First-principles data

## RuCl2(CO) adsorbed on Ru(0001) precovered with 5.9 N per nm², 1.02 nm² cell
RPBE//rev-vdW-DF2 results
remark: the same calculation in rev-vdW-DF2 missed its lab check on clean surfaces; the layer rearranges into a higher form than its reference, and a lower one may exist; an adsorbed state may be short-lived
coverage-induced change in adsorption energy from the clean surface (positive if weaker): 1.04 eV